Q: What does hybrid DFT (HSE06) give for hexagonal Zr3PtNi2Zn3 (space group P-62m)?
A: The calculated energy band gap is 0.0 eV.

Q: What does r²SCAN+SOC give for a Zr(Pd)⁰ center (site 2 of 5) in tetragonal Sc3ZrPd12 (space group P4/mmm) (32-atom simulation cell)?
A: The DOS near E_F (about ±0.4 eV) is 0.457 states/eV per atom.

Q: What does hybrid DFT (HSE06) give for Nb substituting for V in HfTiV2Ge2 (space group I4mm) (1 in 10) (remark: doubtful: it includes the strain energy of another functional's geometry)?
A: The substitution energy E_sub is 0.1 eV.

Q: What does DFT (r2SCAN) give for triclinic Ba8Zn3HgO12 (space group P1) (remark: doubtful)?
A: The hole eff. mass (directional harmonic avg.) is 2.152 m0.

Task: estimate the hybrid DFT (HSE06) result for tetragonal Sc2InAlN4 (space group P4/mmm).
Answer: formation energy -1.2 eV/atom

Task: estimate the DFT (r2SCAN) result for the (001) surface plane of monoclinic K2PuCl6 (space group C2/m) (12.0 Å thick film) (remark: doubtful: the cells may differ in a second way, such as a distortion that only some of them made, so their differences needn't come from the stated change).
Answer: electron affinity 5.3 eV

Task: estimate the vdW-DF3-opt1 result for a V(Pt)⁰ center (next to 7 Cu, 2 Ge and 3 Pt) in triclinic Pt4Cu5Ge (space group P-1) (30-atom simulation cell).
Answer: DOS near E_F (about ±0.4 eV) 0.346 states/eV per atom

Q: What does DFT (r2SCAN) give for monoclinic Co5NiB2 (space group C2)?
A: The volume per atom is 9 Å^3/atom.

Q: What does r²SCAN+SOC give for a Cu(Y)⁰ center in tetragonal YCu4P2 (space group P42/mnm) (28-atom supercell, elemental reference states) (remark: doubtful: it includes the strain energy of another functional's geometry)?
A: The E_f is 4.2 eV.

Task: estimate the rev-vdW-DF2 result for Nb4Sn3 (space group I4/mmm) (remark: doubtful: it includes the strain energy of another functional's geometry).
Answer: formation energy 0.0 eV/atom

Q: What does HSE06+D3(BJ) give for a sheet of monoclinic W2S3Te (space group C2/m) (2L)?
A: The VBM depth below vacuum is 4.6 eV.

Q: What does DFT (r2SCAN) give for a neutral Mg-on-Pd antisite in MgPdCuO4 (space group Imma) (28-atom cell)?
A: The net magnetic moment of the simulation cell (spin only) is 6 Bohr magnetons and the largest atomic spin magnetic moment is 0.860 Bohr magnetons.